| crystal | space group | system | functional | ε⊥ (normal to the (0001) plane) [%] |
|---|---|---|---|---|
| hexagonal Hf₂SiO | P6₃/mmc | +1% (0001) biaxial strain | r2SCAN meta-GGA | -0.965 |
| trigonal HfZrPtS₆ | P3m1 | +0.75% (0001) biaxial strain | r2SCAN+D3(BJ) | -0.513 |
| trigonal ordered Sn₀.₅Ge₀.₅ | P-3m1 | +1.6% (0001) biaxial strain | r2SCAN meta-GGA | -0.749 |
| trigonal NaInSe₂ | P-3m1 | -2% (0001) biaxial strain | r2SCAN meta-GGA | 0.991 |